compound	system	functional	remark	O K-edge onset energy (σ = 0.25 Mb) [eV]	E_centroid (O K-edge XAS, 528–548 eV) [eV]	oxygen K-edge absorption peak energy (1st of 2 peaks) [eV]	energy of the 2nd of 2 peaks in the O K-edge XANES [eV]
amorphous phase of InGaZnO4 (3 K/ps quench)	O atom (neighbours Zn at 1.95 Å (which has 4 O), In at 2.01 Å (4 O), In at 2.09 Å (5 O)), defect-free, quenched sample 2, 1 eV broadening, energy scale calibrated to ZnO's measured peak	LAK with a full core hole on r2SCAN geometries	such values missed their lab check; a learned potential made the glass	530.91	538.13	532.5	538.3